Ag3ClS [P21, no. 4] / r2SCAN shifted to the HSE06 gap / theoretical onset above band gap: 0.50 eV / onset of direct absorption at 10 per μm: 2.81 eV / direct absorption at 589 nm: 3.1 per μm / efficiency of an ideal solar cell 0.5 μm thick by direct absorption: 18.9 %
CuGd2KS4 [Cmcm, no. 63] / DFT (r2SCAN) / mean spins with what they induce (Gd): 7 μB